Task: estimate the PBEsol result for hexagonal MoN2V (P-6m2, no. 187) (ε_biax = -1% in the (0001) plane).
Answer: cell parameter a 2.751 Å, lattice parameter c 10.95 Å, density 8.088 g/cc, average nearest-neighbor distance 2.079 Å, smallest first-neighbour distance of nitrogen 2.038 Å and longest N bond length in the first coordination shell 2.155 Å